Calculated properties

According to PBEsol, O-site P in NbO in Pm-3m, #221 (dopant: P, 16.7%) has a density of states N(E) averaged over approximately E$_{F}$ ± 0.4 eV of 0.383 states/eV per atom.

At the optB88-vdW level, Tl substituting for In in La3InO in R-3m (1 in 7) shows a density of states N(E) averaged over approximately E$_{F}$ ± 0.4 eV of 0.736 states/eV per atom.